Simulation summary

orthorhombic Pa2CuAu3 (Pmm2) by r2SCAN meta-GGA => incompressibility 88 GPa
tetragonal KAlSi (P4/nmm) by r2SCAN+rVV10 => calculated bandgap energy 0.00 eV
hexagonal Mg2TiO3 (P-6m2) by r2SCAN meta-GGA => magnetic moment per atom 0.00 Bohr magnetons per atom
KSc20Se30 (P2/m) by r2SCAN meta-GGA => ρ 4.05 g/cm³, ΔE vs. competing phases 29 meV per atom, cohesive energy 5.02 eV per atom, electronic density of states at the Fermi level N(EF) 0.20 per eV per atom